compound & theory & remark & result \\
\hline
GaSb, doped with 10^19.88 cm⁻³ Cd, grown at 700 °C with anion share 0.9 & HSE (33% exact exchange) defect energies in mass action & - & log10 of the holes per cm³ 19.88; log10 of the solubility per cm³ 20.06; supersaturation -0.0928 eV \\
4H polytype of SiC containing 10^17.9 Al dopant atoms/cm³ after 1400 °C growth in a 10^−3 bar hydrogen ambient with anion share 1 followed by annealing at 1250 °C & r2SCAN & hydrogen from H2 or its compound with the anion, whichever gives it the lower chemical potential & log10 of the holes per cm³ 17.38; supersaturation -1.16 eV \\
Ga-doped Si (10^19.5 cm⁻³) grown at 800 °C & r2SCAN & - & log10 of the holes per cm³ 19.50; supersaturation -0.161 eV \\
GaAs doped to 10^19.21 cm⁻³ with zinc, grown at 950 °C in 10^−1 bar of hydrogen with the anion chemical potential a fraction 0.45 of the way from the anion-poor to the anion-rich limit, and subsequently annealed at 550 °C & r2SCAN & - & log10 of the holes per cm³ 19.21; acceptor level 0.0222 eV; log10 of the compensating charge per cm³ 13.23; supersaturation -0.827 eV \\